Computed values

Ce2I3Br2 [C2/m] by r²SCAN+U -> ⟨q_Bader⟩(Ce) 1.76 e, ⟨q_Bader⟩(I) -0.69 e, ⟨q_Bader⟩(Br) -0.73 e